- TaVCSi (R3m), -1% uniaxial strain along [0001]: PBE a-axis lattice constant 3.050 Å, unit-cell edge length c 19.28 Å, crystal density 8.720 g/cm3, mean NN distance 2.225 Å, minimum first-shell coordination distance d_min of C 2.033 Å, longest C bond length in the first coordination shell 2.171 Å